First-principles data

(11-20) PbGe3 surface (P3m1, trigonal), t_film = 6.3 Å
functional: PBEsol
density of electronic states g(E) within roughly 0.2 eV on either side of the Fermi level: 0.469 states/eV per atom

WGeSi (Cm, monoclinic)
functional: PET-MAD-S 1.6 (machine-learned potential)
Voigt–Reuss–Hill shear modulus: 153.7 GPa
Young's modulus E in the Hill approximation: 362.9 GPa
isotropic Poisson ratio (VRH): 0.181